{"compound": "Si-I", "system": "(S_Si + Cl_i) complex, charge 0, spin 1/2, about Cs symmetry, nucleus: Si with 4 Si at 2.35 to 2.36 Å, 5.57 Å from the atom with the most spin", "method": "HSE06", "remark": "the isotropic part lacks core polarization", "²⁹Si A-tensor principal component of least magnitude [MHz]": -37.3, "intermediate-magnitude principal value of the ²⁹Si hyperfine tensor [MHz]": -38.0, "largest-magnitude principal component of A(²⁹Si) [MHz]": -43.7}
{"compound": "4H-SiC", "system": "(P_Si + V_C) complex, 4H polytype, charge 0, spin 1/2, on the quasi-cubic site of C and the quasi-cubic site of Si, about Cs symmetry, nucleus: Si with 4 C at 1.88 to 1.89 Å, 3.06 Å from the atom with the most spin, mean of 2 alike", "method": "HSE06", "remark": "the isotropic part lacks core polarization", "²⁹Si A-tensor principal component of least magnitude [MHz]": -27.8, "intermediate-magnitude principal value of the ²⁹Si hyperfine tensor [MHz]": -28.6, "largest-magnitude principal component of A(²⁹Si) [MHz]": -35.0}
{"compound": "β-Si3N4", "system": "point defect N_i, charge 0, spin 1/2, about Cs symmetry, nucleus: Si with 5 N at 1.74 to 1.83 Å, 1.83 Å from the atom with the most spin", "method": "HSE06", "remark": "the isotropic part lacks core polarization", "²⁹Si A-tensor principal component of least magnitude [MHz]": 9.61, "intermediate-magnitude principal value of the ²⁹Si hyperfine tensor [MHz]": 9.97, "largest-magnitude principal component of A(²⁹Si) [MHz]": 12.3}